DFT results

Formula, Space group, Theory, Result
ZrUAcS6, P-31c, hybrid DFT (HSE06), calculated min. direct gap 2.51 eV
Rh2Al8Si, C2/m, DFT (r2SCAN), imaginary part of the interband dielectric function at 0.5 eV 47; imaginary part of the interband dielectric function at 0.75 eV 30; imaginary part of the interband dielectric function at 1 eV 26; imaginary part of the interband dielectric function at 1.25 eV 25; imaginary part of the interband dielectric function at 1.5 eV 30; imaginary part of the interband dielectric function at 2 eV 35
ordered Mg0.5Zn0.5Ag, I-4m2, DFT (r2SCAN), real part of the dielectric constant at a wavelength of 633 nm -17; imaginary part of the dielectric function at 633 nm 14
Ni7Ca2P4, Pmn21, DFT (r2SCAN), real part of the dielectric constant at a wavelength of 633 nm -3.0; imaginary part of the dielectric function at 633 nm 16
C16H12O2S2, P21/c, r2SCAN+rVV10 shifted to the HSE06 gap, lowest photon energy with direct absorption coefficient α_dir ≥ 1 μm⁻¹ 3.42 eV; calculated absorption threshold measured from the band-gap energy 0.00 eV; lowest photon energy with direct absorption coefficient α_dir ≥ 10 μm⁻¹ 3.49 eV; absorption coefficient at 589 nm from direct transitions 0.00 per μm; η_max of an ideal 0.5 μm thick solar cell (direct transitions only) 1.6 %
Ga3Te3I, Pnma, hybrid DFT (HSE06), calculated band-gap energy 1.96 eV
PuSI, Pmmn, r2SCAN+rVV10, I 5p-band center vs. VBM (occupied states) -2.70 eV
TcZr2, Cmcm, DFT (r2SCAN), average Bader charge of Zr 0.89 e; average Bader charge of Tc -1.77 e
PaSrTl2Br8, P2/m, hybrid DFT (HSE06), calculated band-gap energy 3.27 eV
Zr8C3Sb2N3, P-3m1, DFT (r2SCAN), number of electrons in occupied 5p states per Sb atom 3.5; occupied Sb 5p band center relative to the Fermi level -3.75 eV; number of electrons in occupied 2p states per N atom 4.1; occupied N 2p band center relative to the Fermi level -5.24 eV
Zr6PdAl2, P-62m, DFT (r2SCAN), average Bader charge of Zr 0.83 e; average Bader charge of Pd -2.11 e; average Bader charge of Al -1.43 e
UHg2Cs2Br6, C2/m, r2SCAN+rVV10, calculated band-gap energy 1.04 eV